Compound & Space group & Functional & Remark & Computed band gap [eV] \\
\hline
ordered CdS$_{0.25}$Se$_{0.75}$ & Cmmm & PBEsol & - & 0.00 \\
CrVTiN3 & P3m1 & SOGGA11 & not the ground state & 0.00 \\